iridium (Ir) (space group Fm-3m), impurity-diffusion jump of one vanadium atom into a neighboring iridium vacancy, 2.72 Å hop along (0, 0.5, 0.5) in fractional coordinates by r2SCAN + a wind-force scattering model (remark: this method missed its lab check; rough, as its electronic state may switch along the path; not relaxed in its magnetic state; its sign is often wrong in transition metals) → wind effective valence times resistivity, K, with the current parallel to the atomic jump (negative sign for a wind force along the electron flow) 141 μΩ·cm
Ir4 cluster adsorbed on monolayer WS2, lowest-energy isomer identified, without surface reaction by PBEsol (remark: the same calculation in r2SCAN+rVV10 missed its lab check) → cluster binding energy per atom vs. separated adatoms on the surface (positive = bound) 1.39 eV, E_detach (one atom to an isolated adatom) 2.33 eV, formation energy per atom relative to the bulk metal 3.24 eV, cluster binding energy per atom with respect to atoms in vacuum (> 0 if bound) 5.13 eV
silver (Ag) (space group Fm-3m), (110) cleavage, split where the atomic layer spacing is 1.45 Å by r²SCAN → rigid decohesion energy at an opening of 0.15 Å 0.056 J m-2, rigid decohesion energy at an opening of 0.3 Å 0.186 J m-2, rigid decohesion energy at an opening of 0.45 Å 0.352 J m-2, rigid decohesion energy at an opening of 0.6 Å 0.534 J m-2, rigid decohesion energy at an opening of 0.8 Å 0.778 J m-2, rigid decohesion energy at an opening of 1.05 Å 1.062 J m-2
Ru(Me-amd)2(CO)2 adsorbed on Ru(0001) precovered with 12.6 Si per nm², 1.59 nm² cell, Me-amd: N,N'-dimethylacetamidinate by RPBE//rev-vdW-DF2 (remark: the same calculation in rev-vdW-DF2 missed its lab check on clean surfaces; the surface itself rearranges; an adsorbed state may be short-lived; the layer has a lower arrangement that the search missed; the search may have missed a lower arrangement of the layer; it binds differently on the clean surface) → change in adsorption energy relative to the clean surface (positive = weaker binding) 0.62 eV
decomposition of adsorbed CH2C(O)CHCCHC to adsorbed CCHCCHCO and adsorbed CH2 on the Rh(111) surface by rev-vdW-DF2 (remark: not checked against measurements) → reaction energy with each species adsorbed separately 0.20 eV
wurtzite Al0.75Sc0.25N alloyed with Mg at 2.08% of the metal sites and O at 2.08% of the non-metal sites, stress-free, one Al35Sc12MgN47O SQS, most favourable unconstrained ferroelectric reversal path identified in a cell of 48 f.u. by HSE06 on r2SCAN+rVV10 geometries → calculated band gap Eg (at the transition state) 3.85 eV
rutile (titanium dioxide), O vacancy (V_O), charge 0, spin 1, about C1 symmetry, nucleus: Ti with 6 O at 1.98 to 2.05 Å, 5.45 Å from the atom with the most spin by PBEsol on HSE06 geometries (remark: hardly checked against measurements for such a metal; the orbital term is left out, and may be large) → A_dip(⁴⁷Ti) (A∥ = A_iso + 2A_dip) 3.38 MHz
substitutional tantalum on the molybdenum sublattice of an unsupported 2H-MoS2 monolayer at 2% tensile biaxial strain by rev-vdW-DF2 (remark: not checked against measurements) → zero-charge formation energy from bcc Ta and bcc Mo metals -0.51 eV
InGaZnO4 with an amorphous structure, O atom (bonded to 2 In and 1 Zn; 2.93 Å from the defect) at an O vacancy (charge +2; the missing O was bonded to 1 Ga and 3 Zn; nearest metals Zn at 2.1 Å, Zn at 2.6 Å, Zn at 2.7 Å, Ga at 2.9 Å and In at 3.5 Å) by r²SCAN (remark: not checked against measurements; a learned potential made the glass; without the cell's charged background, about 0.2 eV higher per unit of positive charge; with the core hole its sign may differ) → ΔEB(O 1s, initial state) with respect to the pristine-film O average -0.22 eV, O 1s binding energy shift in the initial-state approximation, relative to the same atom without the defect 0.12 eV
rutile tin dioxide (space group P4_2/mnm), Sn vacancy adjacent to a Sb atom occupying a Sn lattice site (V_Sn–Sb_Sn), defect charge of -3 by r²SCAN → O Bader charge averaged over 2 atoms located 1.4 Å from the center of the defect -1.24 e, q_Bader(O) at 2.6 Å from the defect centre (mean of 2 atoms, lower-valued of 2 distinct sets there) -1.30 e, average Bader charge of 2 O atoms 2.6 Å from the defect center (higher-valued of 2 types at that distance) -1.17 e, Bader charge of one Sn atom 3.3 Å from the defect center 2.57 e, O Bader charge averaged over 2 atoms located 3.4 Å from the center of the defect -1.29 e, O Bader charge averaged over 2 atoms located 3.6 Å from the center of the defect -1.24 e
aqueous cleavage of the Si-N bond of SiF3-NHSiH3 (a cluster model of silicon nitride) by water (helped by NH4⁺), 1 M etchant, 3 more waters treated explicitly, associative channel by LC-ωPBE-D3(BJ)/SMD//B3LYP-D4 (remark: this method missed its lab check) → free energy of the pre-reaction complex with respect to the isolated reactants at 25 °C 25.8 kJ/mol, Gibbs free energy of the first transition state (Si-O bond formation) relative to the separated reactants at 25 °C 34.4 kJ/mol, free-energy difference at 25 °C (first intermediate, an adduct, minus separated reactants) 13.8 kJ/mol, ΔG(separated reactants → adduct Int2) at 25 °C 24.7 kJ/mol, relative Gibbs energy of intermediate 3 (adduct, 25 °C, separated reactants = 0) -13.2 kJ/mol, Gibbs free energy of the product complex relative to the separated reactants at 25 °C -43.5 kJ/mol
gas-phase dissociative ionization e⁻ + LuMe2 → LuMe + CH3⁺ + 2 e⁻ by B2GP-PLYP-D3(BJ)//ωB97X-D3(BJ) (remark: not checked against measurements) → 0 K thermochemical threshold energy 11.77 eV